First-principles data

Crystal  Symmetry  System  Functional  Result  observed
Y₇Cu₁₆Sc₈AlTe₃₂  C2/m  -  HSEsol  crystallographic density Dx 6.01 g/cm^3; energy above the convex hull of competing phases 38 meV/atom  -
CdIn4As4Te  C2/m  -  r2SCAN+rVV10  crystallographic density Dx 5.71 g/cm^3; crystal binding energy relative to isolated atoms 2.96 eV atom⁻¹; density of states at the Fermi energy 0.129 per eV per atom  -
yttrium sesquitelluride  Fddd  -  r2SCAN+rVV10  crystallographic density Dx 5.38 g/cm^3; energy above the convex hull of competing phases -86 meV/atom; crystal binding energy relative to isolated atoms 4.92 eV atom⁻¹  -
Cs2Ti2O5  C2/m  -  r2SCAN+U+rVV10  crystallographic density Dx 4.61 g/cm^3; energy above the convex hull of competing phases -11 meV/atom  -
Mg₃In₄Se₉  C2  -  r2SCAN+rVV10  crystallographic density Dx 4.62 g/cm^3; energy above the convex hull of competing phases 27 meV/atom; crystal binding energy relative to isolated atoms 3.48 eV atom⁻¹  -
Lu2Y2C3  I213  -  r2SCAN+rVV10  crystallographic density Dx 8.14 g/cm^3; energy above the convex hull of competing phases 33 meV/atom; crystal binding energy relative to isolated atoms 6.32 eV atom⁻¹  -
DyRuB₂  Pnma  -  r2SCAN  crystallographic density Dx 9.58 g/cm^3; energy above the convex hull of competing phases -3 meV/atom; density of states at the Fermi energy 0.63 per eV per atom  -
Ca₃C₁₆IBr  R3m  -  r2SCAN+rVV10  crystallographic density Dx 2.97 g/cm^3; energy above the convex hull of competing phases 34 meV/atom; crystal binding energy relative to isolated atoms 6.67 eV atom⁻¹; density of states at the Fermi energy 0.14 per eV per atom  -
AcFeO₃  R-3c  -  r2SCAN+U  crystallographic density Dx 8.66 g/cm^3; energy above the convex hull of competing phases -118 meV/atom  -
Ta9Nb2Pb  P4/nmm  no spin  r2SCAN  crystallographic density Dx 14.65 g/cm^3; crystal binding energy relative to isolated atoms 7.24 eV atom⁻¹; density of states at the Fermi energy 1.142 per eV per atom  -
Pd₄Zn₃Al  P4/mmm  -  r2SCAN  crystallographic density Dx 9.62 g/cm^3; energy above the convex hull of competing phases 8 meV/atom; crystal binding energy relative to isolated atoms 3.71 eV atom⁻¹; density of states at the Fermi energy 0.27 per eV per atom  -
ordered Zr₀.₅Ti₀.₅Si₂B₄H₁₆F₈  C222  -  r2SCAN+rVV10  crystallographic density Dx 1.66 g/cm^3; energy above the convex hull of competing phases 38 meV/atom; crystal binding energy relative to isolated atoms 3.91 eV atom⁻¹  -
protactinium pentafluoride  Cmc2₁  -  r2SCAN  crystallographic density Dx 5.26 g/cm^3; energy above the convex hull of competing phases 62 meV/atom; crystal binding energy relative to isolated atoms 5.72 eV atom⁻¹  PaF5 (tetragonal, I-42d): density 6.28 g/cm³
Pb₁₉SnO₂₀  P4  -  r2SCAN  crystallographic density Dx 8.58 g/cm^3; energy above the convex hull of competing phases 11 meV/atom; crystal binding energy relative to isolated atoms 4.07 eV atom⁻¹  -
CaSc₈SiS₁₀  P1  -  r2SCAN  crystallographic density Dx 3.04 g/cm^3; energy above the convex hull of competing phases 44 meV/atom; crystal binding energy relative to isolated atoms 5.50 eV atom⁻¹; density of states at the Fermi energy 0.26 per eV per atom  -
CsCuSe₂  Cmcm  -  r2SCAN+rVV10  crystallographic density Dx 3.89 g/cm^3; energy above the convex hull of competing phases 104 meV/atom; crystal binding energy relative to isolated atoms 3.22 eV atom⁻¹  -
CuNi₃Te₄  C2/m  -  r2SCAN+rVV10  crystallographic density Dx 8.39 g/cm^3; energy above the convex hull of competing phases 74 meV/atom; crystal binding energy relative to isolated atoms 3.74 eV atom⁻¹; density of states at the Fermi energy 0.62 per eV per atom  -
MgCd₂Se₃  Imm2  -  r2SCAN+rVV10  crystallographic density Dx 4.88 g/cm^3; energy above the convex hull of competing phases 9 meV/atom; crystal binding energy relative to isolated atoms 3.06 eV atom⁻¹  -
Ca₄SnO₂  Pnma  -  r2SCAN  crystallographic density Dx 3.25 g/cm^3; energy above the convex hull of competing phases 288 meV/atom; crystal binding energy relative to isolated atoms 4.39 eV atom⁻¹; density of states at the Fermi energy 0.27 per eV per atom  -
La₃AgSb₂Te₂  Cc  -  r2SCAN+rVV10  crystallographic density Dx 7.07 g/cm^3; energy above the convex hull of competing phases 52 meV/atom; crystal binding energy relative to isolated atoms 4.70 eV atom⁻¹  -
Sc₁₅VRu₈OsPt₇  R3m  -  r2SCAN  crystallographic density Dx 9.68 g/cm^3; energy above the convex hull of competing phases 49 meV/atom; crystal binding energy relative to isolated atoms 6.03 eV atom⁻¹; density of states at the Fermi energy 0.25 per eV per atom  -
Ag₃ScI₆  P31m  -  r2SCAN  crystallographic density Dx 4.96 g/cm^3; energy above the convex hull of competing phases 60 meV/atom; crystal binding energy relative to isolated atoms 2.72 eV atom⁻¹  -
ordered In₀.₅GaAl₀.₅O₃  Pna2₁  -  r2SCAN+rVV10  crystallographic density Dx 5.91 g/cm^3; energy above the convex hull of competing phases 35 meV/atom; crystal binding energy relative to isolated atoms 5.32 eV atom⁻¹  -
LaHfF₇  P2₁/c  -  r2SCAN  crystallographic density Dx 4.91 g/cm^3; energy above the convex hull of competing phases 23 meV/atom; crystal binding energy relative to isolated atoms 6.07 eV atom⁻¹  -
ordered Hg₀.₆Cd₀.₄BeTe₂  Pna2₁  -  r2SCAN+rVV10  crystallographic density Dx 6.43 g/cm^3; energy above the convex hull of competing phases 16 meV/atom; crystal binding energy relative to isolated atoms 2.83 eV atom⁻¹  -
Ta19O20  I41/amd  -  r2SCAN  crystallographic density Dx 12.91 g/cm^3; energy above the convex hull of competing phases 24 meV/atom; crystal binding energy relative to isolated atoms 7.55 eV atom⁻¹; density of states at the Fermi energy 0.26 per eV per atom  -
IrAg₇₁Al₈  P4/m  -  r2SCAN  crystallographic density Dx 9.84 g/cm^3; energy above the convex hull of competing phases 44 meV/atom; crystal binding energy relative to isolated atoms 3.01 eV atom⁻¹; density of states at the Fermi energy 0.27 per eV per atom  -
LaBiS  P4/nmm  -  r2SCAN+rVV10  crystallographic density Dx 7.59 g/cm^3; energy above the convex hull of competing phases -26 meV/atom; crystal binding energy relative to isolated atoms 5.02 eV atom⁻¹; density of states at the Fermi energy 0.11 per eV per atom  -
ordered In₀.₅Ga₀.₅S  R3m  -  r2SCAN+rVV10  crystallographic density Dx 4.32 g/cm^3; energy above the convex hull of competing phases 48 meV/atom  -
Zn₂NiO₄  P4₁22  -  r2SCAN+U  crystallographic density Dx 6.01 g/cm^3; energy above the convex hull of competing phases 35 meV/atom  -
GdBi₂₃Se₃₀S₆  Cm  -  r2SCAN+rVV10  crystallographic density Dx 7.03 g/cm^3; energy above the convex hull of competing phases 96 meV/atom; crystal binding energy relative to isolated atoms 3.13 eV atom⁻¹  -
Li₄ThBi₂Te  R-3m  -  r2SCAN+rVV10  crystallographic density Dx 6.38 g/cm^3; energy above the convex hull of competing phases 6 meV/atom; crystal binding energy relative to isolated atoms 3.43 eV atom⁻¹  -